Calculated properties

compound & space group & method & result \\
\hline
tetragonal Sc4IrPd3 & P4/mmm & DFT-r2SCAN & unscreened free-carrier plasma energy ħω_p 5.54 eV; minimum unscreened ħω_p over polarizations 5.36 eV; lowest-energy plasmon 11.04 eV; Q_LSP (−ε′/ε″) at 633 nm 0.54; αs (opaque sample) 39 %; daylight transmittance of a 10 nm film 50 % \\
trigonal NaAlVCl6 & P-31c & r²SCAN+U & average volume of sodium atoms by Bader partitioning 9.6 Å^3; average volume of aluminum atoms by Bader partitioning 4.2 Å^3; average volume of vanadium atoms by Bader partitioning 11.4 Å^3; average volume of chlorine atoms by Bader partitioning 29.9 Å^3 \\
monoclinic Ti10O13 & C2/m & r²SCAN+U & total magnetic moment per atom 0.00 μB per atom \\
cubic LiScPdIn & F-43m & DFT-r2SCAN & N_3d(EF) of Sc in states/(eV·Sc atom) 1.43; N_4d(EF) of Pd in states/(eV·Pd atom) 0.26; N_5s(EF) of In in states/(eV·In atom) 0.018; N_5p(EF) of In in states/(eV·In atom) 0.90 \\
monoclinic Na2RuO3 & C2/c & DFT-r2SCAN & 46 component of the elastic stiffness tensor in Voigt notation -12.5 GPa \\
tetragonal SrBePF & P4/nmm & r²SCAN+SOC & SOC-corrected r2SCAN band gap 1.67 eV \\
Rb2NaPdF6 & I4/mmm & DFT-HSE06 & theoretical energy band gap 2.70 eV \\
hexagonal Y4MnOS6 & P6_3mc & DFT-r2SCAN & Y–O nearest-neighbor distance 2.24 angstrom; Mn–S nearest-neighbor distance 2.49 angstrom; Y–S nearest-neighbor distance 2.68 angstrom \\